| Formula | Space group | Case | Method | Remark | E_surf [J m⁻²] |
|---|---|---|---|---|---|
| NiRhSrSb2(100) | P4/nmm | 4.5 Å film | MACE-MPA-0 (machine-learned potential) | - | 0.71 |
| ScLaP(100) | I4/mmm | 4.2 Å film | rev-vdW-DF2 | doubtful: it includes the strain energy of another functional's geometry | 1.14 |
| HgZnTe2 | Pna21 | (100) surface, 3.8 Å film | DFT-HSE06 | - | 0.14 |
| Ni3Ir(110) | P4/mmm | 9.2 Å film | PET-OMat-S (machine-learned potential) | - | 2.41 |